Crystal & Symmetry & Functional & Result \\
\hline
Rh$_{4}$Cu$_{3}$LaO$_{12}$ & Im$\bar{3}$ & r2SCAN & mean phonon frequency 366 cm^-1; Debye characteristic temperature from the first moment of the phonon spectrum 703 K; max. phononic bandgap width 102 cm^-1; E$_{ZPE}$ 68.2 meV/atom; specific heat at constant volume at 298 K 0.404 J/(g K) \\
Cs3Lu2Cl9 & R-3c & r2SCAN+rVV10 & centroid of the Cs-projected phonon DOS 52 cm^-1; centroid of the Lu-projected phonon DOS 108 cm^-1; centroid of the Cl-projected phonon DOS 157 cm^-1 \\
MgMn2SnO6 & R3 & r2SCAN+U & centroid of the Mg-projected phonon DOS 300 cm^-1; centroid of the Mn-projected phonon DOS 271 cm^-1; centroid of the Sn-projected phonon DOS 209 cm^-1; centroid of the O-projected phonon DOS 438 cm^-1 \\
HfFe$_{2}$Ge & Fm$\bar{3}$m & r2SCAN & centroid of the Fe-projected phonon DOS 243 cm^-1; centroid of the Hf-projected phonon DOS 154 cm^-1; centroid of the Ge-projected phonon DOS 191 cm^-1 \\
hexagonal Mn3Sn & P63/mmc & r2SCAN & centroid of the Mn-projected phonon DOS 162 cm^-1; centroid of the Sn-projected phonon DOS 126 cm^-1 \\
AlCrRhO6 & P42nm & r2SCAN & mean phonon frequency 427 cm^-1; Debye characteristic temperature from the first moment of the phonon spectrum 819 K; max. phononic bandgap width 14 cm^-1; E$_{ZPE}$ 79.4 meV/atom; specific heat at constant volume at 298 K 0.566 J/(g K) \\
MnYS$_{3}$ & Pnma & r2SCAN & mean phonon frequency 200 cm^-1; Debye characteristic temperature from the first moment of the phonon spectrum 384 K; max. phononic bandgap width 0 cm^-1; E$_{ZPE}$ 37.3 meV/atom; specific heat at constant volume at 298 K 0.476 J/(g K) \\
NiZrP$_{2}$ & P4/nmm & r2SCAN & centroid of the Zr-projected phonon DOS 166 cm^-1; centroid of the Ni-projected phonon DOS 195 cm^-1; centroid of the P-projected phonon DOS 282 cm^-1 \\
AlCu$_{4}$ & P2$_{1}$3 & r2SCAN & centroid of the Cu-projected phonon DOS 156 cm^-1; centroid of the Al-projected phonon DOS 309 cm^-1 \\
C3H9AlCl3P & No. 11 & r2SCAN+rVV10 & centroid of the Al-projected phonon DOS 364 cm^-1; centroid of the C-projected phonon DOS 673 cm^-1; centroid of the P-projected phonon DOS 419 cm^-1; centroid of the H-projected phonon DOS 1589 cm^-1; centroid of the Cl-projected phonon DOS 155 cm^-1 \\
TeSe$_{2}$ & P2$_{1}$ & r2SCAN+rVV10 & centroid of the Te-projected phonon DOS 94 cm^-1; centroid of the Se-projected phonon DOS 126 cm^-1 \\
Co$_{2}$Cs$_{3}$F$_{9}$ & C2/c & r2SCAN+U & centroid of the Cs-projected phonon DOS 62 cm^-1; centroid of the Co-projected phonon DOS 261 cm^-1; centroid of the F-projected phonon DOS 261 cm^-1 \\
fluoro-tremolite Mg$_{5}$Ca$_{2}$Si$_{8}$O$_{22}$F$_{2}$ & - & r2SCAN & centroid of the Ca-projected phonon DOS 214 cm^-1; centroid of the Mg-projected phonon DOS 344 cm^-1; centroid of the Si-projected phonon DOS 598 cm^-1; centroid of the O-projected phonon DOS 527 cm^-1; centroid of the F-projected phonon DOS 299 cm^-1 \\
Ta2MoO6 & P-31m & r2SCAN+U & centroid of the Ta-projected phonon DOS 167 cm^-1; centroid of the Mo-projected phonon DOS 215 cm^-1; centroid of the O-projected phonon DOS 456 cm^-1 \\
B2 InRh & - & r2SCAN & centroid of the Rh-projected phonon DOS 131 cm^-1; centroid of the In-projected phonon DOS 143 cm^-1 \\
Mg$_{2}$SeS & P$\bar{4}$m2 & r2SCAN & centroid of the Mg-projected phonon DOS 254 cm^-1; centroid of the Se-projected phonon DOS 138 cm^-1; centroid of the S-projected phonon DOS 232 cm^-1 \\
Ca2SnI6 & P-31m & r2SCAN+rVV10 & centroid of the Ca-projected phonon DOS 163 cm^-1; centroid of the Sn-projected phonon DOS 83 cm^-1; centroid of the I-projected phonon DOS 71 cm^-1 \\
BaCuO$_{4}$ & P$\bar{1}$ & r2SCAN & centroid of the Ba-projected phonon DOS 97 cm^-1; centroid of the Cu-projected phonon DOS 266 cm^-1; centroid of the O-projected phonon DOS 406 cm^-1 \\
zinc-blende aluminum antimonide & - & r2SCAN+rVV10 & centroid of the Al-projected phonon DOS 278 cm^-1; centroid of the Sb-projected phonon DOS 121 cm^-1 \\
MoGdN$_{3}$ & C2/c & r2SCAN & centroid of the Gd-projected phonon DOS 118 cm^-1; centroid of the Mo-projected phonon DOS 281 cm^-1; centroid of the N-projected phonon DOS 499 cm^-1 \\
Nb$_{3}$Si$_{2}$ & P4/mbm & r2SCAN & centroid of the Nb-projected phonon DOS 181 cm^-1; centroid of the Si-projected phonon DOS 353 cm^-1 \\
CuMnGeS4 & Imma & r2SCAN & centroid of the Cu-projected phonon DOS 130 cm^-1; centroid of the Mn-projected phonon DOS 201 cm^-1; centroid of the Ge-projected phonon DOS 155 cm^-1; centroid of the S-projected phonon DOS 244 cm^-1 \\
NiZr6Cl15 & Im-3m & r2SCAN & centroid of the Ni-projected phonon DOS 222 cm^-1; centroid of the Zr-projected phonon DOS 168 cm^-1; centroid of the Cl-projected phonon DOS 177 cm^-1 \\
Suzuki phase MgLi$_{6}$Br$_{8}$ & - & r2SCAN & centroid of the Li-projected phonon DOS 206 cm^-1; centroid of the Mg-projected phonon DOS 222 cm^-1; centroid of the Br-projected phonon DOS 95 cm^-1 \\
C15 Cr$_{2}$Hf & - & r2SCAN & centroid of the Hf-projected phonon DOS 115 cm^-1; centroid of the Cr-projected phonon DOS 214 cm^-1 \\
PdNi$_{2}$F$_{6}$ & P$\bar{3}$1m & r2SCAN+U & centroid of the Ni-projected phonon DOS 239 cm^-1; centroid of the Pd-projected phonon DOS 163 cm^-1; centroid of the F-projected phonon DOS 308 cm^-1 \\
MgZnMnO4 & Imma & r2SCAN+U & centroid of the Mg-projected phonon DOS 370 cm^-1; centroid of the Zn-projected phonon DOS 186 cm^-1; centroid of the Mn-projected phonon DOS 341 cm^-1; centroid of the O-projected phonon DOS 482 cm^-1 \\
AuCs$_{5}$Br$_{4}$ & I4/mmm & r2SCAN+rVV10 & centroid of the Cs-projected phonon DOS 54 cm^-1; centroid of the Au-projected phonon DOS 37 cm^-1; centroid of the Br-projected phonon DOS 69 cm^-1 \\
sodium calcium sulfate & C2/c & r2SCAN & centroid of the Na-projected phonon DOS 166 cm^-1; centroid of the Ca-projected phonon DOS 204 cm^-1; centroid of the S-projected phonon DOS 686 cm^-1; centroid of the O-projected phonon DOS 501 cm^-1 \\
TaMn$_{2}$S$_{6}$ & C2/m & r2SCAN+rVV10 & centroid of the Mn-projected phonon DOS 211 cm^-1; centroid of the Ta-projected phonon DOS 100 cm^-1; centroid of the S-projected phonon DOS 256 cm^-1 \\
In$_{5}$AuSe$_{8}$ & F$\bar{4}$3m & r2SCAN+rVV10 & mean phonon frequency 125 cm^-1; Debye characteristic temperature from the first moment of the phonon spectrum 240 K; max. phononic bandgap width 0 cm^-1; E$_{ZPE}$ 23.3 meV/atom; specific heat at constant volume at 298 K 0.240 J/(g K) \\
Hg2CdSe3 & Cc & r2SCAN+rVV10 & centroid of the Hg-projected phonon DOS 57 cm^-1; centroid of the Cd-projected phonon DOS 97 cm^-1; centroid of the Se-projected phonon DOS 146 cm^-1 \\